With DFT-r2SCAN, we obtain for HfZrNb2S8 in C2/m a ⟨d⟩ from the Nb site to its 6 NNs of 2.486 angstrom. Calculations on Hf2ZrNbO8 in P2 with DFT-r2SCAN yield a ⟨d⟩ from the Nb site to its 6 NNs of 2.046 angstrom. Calculations on ZrNb5C6 in C2/m with DFT-r2SCAN yield a ⟨d⟩ from the Nb site to its 6 NNs of 2.254 angstrom. Calculations on HfMoZrNbO8 in P2 with DFT-PBEsol yield a ⟨d⟩ from the Nb site to its 6 NNs of 2.002 angstrom. Calculations on Hf2TiNbO8 in P2/m with DFT-PBE yield a ⟨d⟩ from the Nb site to its 6 NNs of 2.053 angstrom. Calculations on Nb2Re2Se7Te in Pm with PBE+D3(BJ) yield a ⟨d⟩ from the Nb site to its 6 NNs of 2.584 angstrom. With DFT-r2SCAN, we obtain for HfNbSi2O8 in P2 a ⟨d⟩ from the Nb site to its 6 NNs of 2.030 angstrom. With DFT-r2SCAN, we obtain for HfNb5C3N3 in Cm a ⟨d⟩ from the Nb site to its 6 NNs of 2.239 angstrom. With PBE+D3(BJ), we obtain for Nb4S3Se5 in Cm a ⟨d⟩ from the Nb site to its 6 NNs of 2.547 angstrom. With DFT-PBEsol, we obtain for HfNbN2 in C2/m a ⟨d⟩ from the Nb site to its 6 NNs of 2.246 angstrom.